At the optB88-vdW//rev-vdW-DF2 level, HCOOH(a) → HCO(a) + OH(a) on oxygen-precovered molybdenum (110) at 10.7 O nm⁻² (1.12 nm² cell) (remark: the same calculation in rev-vdW-DF2 missed its lab check on clean surfaces' barriers; the layer rearranges into a lower form than its reference; the layer has a lower arrangement that the search missed; the barrier may be far too high, as the path may not begin at the reactant's lowest pose; counts from the reactant's rearranged layer; the top may be too high, as its layer is in a higher form than the reactant's) shows an E_a from the adsorbed reactant of 0.85 eV. At the HISS + one-dimensional multiphonon theory with HSE06 coupling level, the Mo interstitial in 4H-SiC (net spin 2 μB at charge +2 and 1 μB at charge +1) (remark: the spin is unsure; the carrier changes its orbital on the way; from an extrapolated curve; such values missed their lab check badly, and real capture can be far faster) shows a direct non-radiative multiphonon capture cross-section for holes at room temperature, defect initially in charge state +1 of 2.9e-21 cm². At the transition-state theory on r²SCAN+rVV10 level, Mo(CO)6 adsorbed on a full inhibitor layer of methanethiol (bound by MeSH + OH* → CH3S* + H2O; 4.5 per nm²) on amorphous Al2O3 with 7.2 OH per nm² (1.11 nm² cell, gas at 10 Pa) (remark: not checked against measurements; one patch of a glass that a learned potential made; the slab has a lower form; with estimated vibrations) shows a base-10 logarithm of the equilibrium fractional coverage of the intact adsorbate at 250 °C, without reactions of -6.7. At the r²SCAN + T-matrix and Boltzmann transport level, the Cu interstitial in diamond cubic Si (charge +1, no free-carrier scattering, 1e20 defects/cm³) (remark: this method missed its lab check on dopants that give free carriers; rough, as an atom is too loosely held to be harmonic) shows a drop in κ_lat at room temperature of 50 % and an additional thermal resistivity at room temperature of 6.1 m K/kW. At the rev-vdW-DF2 level, the breakup of surface-bound CHCHCCHCHC into surface-bound CCHCHCCHC and H fragments on (021)-oriented, Si-terminated C49 TiSi2 (crystal axes chosen so that a < c < b) (remark: not checked against measurements; the surface itself rearranges) shows a reaction energy at infinite separation of the adsorbed species of 0.50 eV. At the transition-state theory on r²SCAN+rVV10 level, the reaction [C4H9S]* + MoO2Cl2 → Cl* + [C4H9S]MoO2Cl at a full inhibitor layer of butanethiol (bound by BuSH + OH* → C4H9S* + H2O; 3.3 per nm²) on amorphous HfO2 with 6.7 OH/nm² (1.19 nm² cell, gas at 10 Pa) (remark: not checked against measurements; from a constrained structure, not a true saddle; in the adsorbed product the ligand only bridges to the surface; one patch of a glass that a learned potential made; the constraint may raise the top; the products lie above the transition state; the separated products may be too high; with estimated vibrations) shows a base-10 logarithm of the per-site net rate in s⁻¹ at 250 °C, assuming no competing reactions of 4.2, a base-10 logarithm of the per-site net rate in s⁻¹ at 400 °C, assuming no competing reactions of 3.7 and a base-10 logarithm of the per-site net rate in s⁻¹ at 550 °C, assuming no competing reactions of 3.0. According to LAK on r²SCAN geometries, an In atom (neighbours O at 2.06, 2.08, 2.15, 2.18 and 2.40 Å; nearest metal Zn at 3.03 Å; 3.04 Å from the defect) at interstitial H (charge 0; as H on metal; nearest metals Zn at 2.2 Å, In at 2.5 Å, In at 2.6 Å, In at 2.9 Å and Zn at 3.0 Å) in amorphous In-Zn oxide (In:Zn = 1:2) (remark: a learned potential made the glass; the structure isn't a minimum in HSE06; this form is never the stable one in HSE06) has a local s spin magnetization inside the PAW sphere of -0.002 electrons, a n_p↑ − n_p↓ within the atomic PAW sphere of -0.002 electrons and a d spin density integrated over the atom's PAW sphere of 0.000 electrons. At the optB88-vdW//rev-vdW-DF2 level, the elementary step cyclo[CCCH2CH2CCHCH2CH]* + O* -> cyclo[CCCH2CH2CCCH2CH]* + OH* on the Ir(111) surface (remark: not checked against measurements) shows a reaction energy at infinite separation of the adsorbed species of 0.23 eV. According to GGA-PBEsol, Pb4Pt (P4/nbm, No. 125) (r2SCAN structure) has a v_F (Fermi-surface average) of 7.29 ×10⁵ m/s. At the r²SCAN+rVV10 level, the reaction [C5H7O2]* + Ru(tmm)(CO)3 → [C5H7O2]Ru(tmm)(CO)2* + CO (Ru(tmm)(CO)3 = tricarbonyl(trimethylenemethane)ruthenium) at a full inhibitor layer of acetylacetone (enol) (bound by Hacac → C5H7O2* + ½ H2; 2.4 per nm²) on clean (111) facet of Pt (1.67 nm² cell) (remark: an unconfirmed saddle) shows a q_Bader of the reacting O atom at the transition state of -1.21 e, a q_Bader of the reacting Ru atom at the transition state of 0.88 e and a q_Bader of the reacting C atom at the transition state of 1.13 e. According to r²SCAN+rVV10, a Si atom (in C6H15O3Si; bonded to 3 O, and to O of the surface) of reacted Si(OEt)4 (split into C6H15O3Si (on O and Zn) and C2H5O (on Zn)) on bare non-crystalline InGaZnO4 (coverage 0.86 per nm²) (remark: one small patch, and a learned potential made the glass; other products may be lower) has a shortest Si–O bond length of 1.61 angstrom, a largest bond length d(Si–O) of 1.65 angstrom, a Si(adsorbate)-O(surface) bond distance of 1.61 angstrom and a height relative to the topmost heavy atom of the surface before adsorption of -0.3 angstrom. According to transition-state theory on RPBE with r²SCAN+rVV10's prefactor, an isolated Cu adatom at an Ni-alloyed B-type step edge on Cu(111) (Ni in alternate edge sites) (remark: the same calculation in r2SCAN+rVV10 missed its lab check on barriers; the added element's arrangement is assumed; the prefactor is assumed, and may be tenfold off) has a step-edge exchange rate per path for adatom descent at 25 °C of 7e+06 s⁻¹, a step-edge exchange rate per path for adatom descent at 100 °C of 8.7e+07 s⁻¹, a step-edge exchange rate per path for adatom descent at 250 °C of 1.5e+09 s⁻¹ and a step-edge exchange rate per path for adatom descent at 400 °C of 7.5e+09 s⁻¹. According to RPBE//rev-vdW-DF2, SiHN(CH3)2* → SiN(CH3)2* + H* on W(110) (remark: the top lies below the separated reactants or products) has an E_a from the adsorbed reactant of -0.47 eV. At the B2GP-PLYP-D3(BJ)//ωB97X-D3(BJ) level, the gas-phase ion-pair formation e⁻ + NbFCl → NbF⁺ + Cl⁻ + e⁻ (remark: not checked against measurements; an electronic state is unsure) shows a thermodynamic threshold energy at 0 K of 8.98 eV. At the PBE0-D3(BJ)/SMD//B3LYP-D4 with no outer waters level, the aqueous conversion of [Ru(C2H4NO2)(H2O)4]²⁺ (octahedral, doublet, ligand bound by 1 amine N and 1 carboxyl O) to [Ru(C2H5NO2)(OH)(H2O)4]²⁺ (octahedral, doublet, ligand bound by 1 carboxyl O, protonated at amine N) (balanced by liquid water; ligand, in any protonation state: glycinate) (remark: not checked against measurements) shows a Gibbs energy change under standard-state conditions at 25 °C of 25.6 kJ/mol. At the r²SCAN+rVV10 level, GaN (wurtzite), La content 16.7% of cation sites ((0001) film at +1% biaxial strain, one quasi-random Ga40La8N48 cell, uniform polarization reversal through the layered hexagonal structure) (remark: not checked against measurements) shows a ΔE_sw (switching barrier) of 422.7 meV per formula unit, a total energy change on polarization reversal with the dopant configuration frozen of 8.8 meV per formula unit and a P_s = ΔP/2 along the c axis of 116.3 μC/cm2. At the optB88-vdW//rev-vdW-DF2 level, the surface step cyclo[C(CH2CH3)(SiCl)CHCHCHCH]* → cyclo[C(CH2CH3)(Si)CHCHCHCH]* + Cl* on the Ni-terminated δ-Ni2Si(100) surface, axes b < a < c (remark: not checked against measurements) shows a reaction energy at infinite separation of the adsorbed species of -0.43 eV. At the LDA level, P21/c ZrO2 containing clusters of neighboring substitutional Ce atoms at an overall cation fraction of 12.5% (stress-free, Zr28Ce4O64 cell) shows a shortest pseudocubic lattice parameter of 5.142 angstrom, an intermediate edge length of the pseudocubic cell of 5.221 angstrom and a longest edge of the pseudocubic cell of 5.279 angstrom. At the PBE0-D3(BJ) level, the gas-phase reaction SiCl3(NMe2) → SiCl3 + NMe2 shows a r(Si-N), leaving ligand, reactant geometry of 1.685 angstrom, a summed Wiberg-Mayer bond order to the departing ligand of 0.88, a compliance-based force constant of the bond that breaks of 467 N/m, a net Bader charge on the leaving group in the reactant of -0.73 e and a D_e to unrelaxed fragments of 402 kJ/mol. According to optB88-vdW//rev-vdW-DF2, the reaction Ti(NH2)CpCl3* → TiCpCl3* + NH2* on N/Ti-terminated TiN(100) (remark: the same calculation in rev-vdW-DF2 missed its lab check) has an E_a from the adsorbed reactant of 1.37 eV. At the PBE0-D3(BJ)//ωB97X-D3(BJ) level, the gas-phase electron–IrO2Cl collision process yielding the IrO2⁺ fragment ion, a neutral Cl atom and 2 free electrons (remark: not checked against measurements) shows a thermodynamic threshold energy at 0 K of 14.05 eV. At the rev-vdW-DF2 level, the reaction Co(tmeda)Cl2* → Co(CH3N(CH3)CH2CHN(CH3)CH3)Cl2* + H* on Si-terminated CoSi2(111) (tmeda: tetramethylethylenediamine) (remark: this method puts whole depositions too far uphill; a bond is so stretched that an adsorbate may be little more than its pieces) shows a reaction energy at infinite separation of the adsorbed species of -0.64 eV. According to ωB97M-V without VV10//ωB97X-D3(BJ), gaseous MoO2Cl2(OMe2) (name: dichloro(dimethyl ether)dioxomolybdenum) has a μ_tot of 4.46 D. According to r²SCAN-D4//ωB97X-D3(BJ), the electron-induced heterolytic cleavage CFBr → CBr⁺ + F⁻ in the gas phase (remark: not checked against measurements) has a thermodynamic threshold energy at 0 K of 10.64 eV.